| Formula | Space group | Case | Method | Remark | Result |
|---|---|---|---|---|---|
| surface reaction Mo(C6H6)(CO)3* → Mo(cyclo[CCHCHCHCHCH])(CO)3* + H* on Mo(110) precovered to 9.1 × 10¹⁴ CO per cm² | - | A = 1.75 nm² | RPBE//rev-vdW-DF2 | the barrier may be too high, as the path starts above the reactants' lowest state | activation energy (Ea) relative to the adsorbed reactant state 3.12 eV |
| an extra Br atom in amorphous Ru50Ta50 | - | mean over cells | DFT-r2SCAN | not checked against measurements; the chain of hops may not join up in DFT; a learned potential made the glass | ZPE correction to the permeation activation energy, relative to gaseous Br2 0.02 eV |
| a single W adatom on Cu(111) with Ta in a quarter of its top layer | - | - | r2SCAN+rVV10 | this method missed its lab check on metal adatoms; a lower site may have been missed; the adatom is metastable, as it's lower once it enters or rearranges the surface; the adatom is partly embedded, or the surface buckles under it; the added element's arrangement is assumed | adatom adsorption energy E_ads (gas-phase atom as zero, negative if bound) -4.839 eV |
| α-cristobalite SiO2(101) with 4.9 NH2 per nm² | - | band of the rock of NH2 bonded to Si (mixed with the motion of the slab's own bonds; 7 modes per cell) at the reacting site before the step N-H* + HfCl4 → N-HfCl3* + HCl, 1.6 nm² cell | r2SCAN+rVV10 | such values missed their lab check in r2SCAN+rVV10; one of several forms of this termination | intensity-weighted average harmonic wavenumber 918 cm^-1; harmonic frequency with H replaced by D 768 cm^-1 |
| MgO | Fm-3m | Li on Mg's site next to N on O's site, charge -1, spin 1/2, about C4v symmetry | DD-PBE0 on HSE06 geometries | - | sum of Li atomic spin populations 0.04 electrons; sum of Mg atomic spin populations 0.04 electrons; sum of N atomic spin populations 0.81 electrons; sum of O atomic spin populations 0.11 electrons |
| Si(001)-(2×1) slab with the remaining surface sites passivated by hydrogen | - | band of the antisymmetric deformation of CH3 bonded to Si (2 modes per cell) at the reacting site after the step SiH3CH3(g) → SiH3* + CH3* (at the two atoms of one dimer (bare Si and bare Ge)), simulation cell of 2.4 nm² | DFT-PBEsol | not checked against measurements; the product may have lower forms | IR intensity per cell with the field normal to the surface 1.0 km/mol |
| the reaction Ru(dmpd)2* → Ru(dmpd)* + dmpd* on Ru(0001) precovered with 7.5 O per nm² | - | 1.59 nm² cell, dmpd: 2,4-dimethylpentadienyl | RPBE//rev-vdW-DF2 | the barrier may be far too high, as the path may not begin at the reactant's lowest pose; DFT didn't follow the whole path; the saddle is mainly another motion than the bond's breaking; the reactant is unbound in this method, so this means little | activation energy (Ea) relative to the adsorbed reactant state 2.01 eV |
| aniline/Ni(100) (clean surface) | - | intact molecule, surface coverage 1.04 nm^-2 | vdW-DF2 | the same calculation in r2SCAN+rVV10 missed its lab check | E_ads (negative for stable adsorption) -0.96 eV |